HSE06 run on SrGeSeO6 (space group P-31c) finished: calculated band gap Eg = 4.9 eV
HSE06 run on NiRh2F12 (space group P-1) finished: calculated band gap Eg = 2.0 eV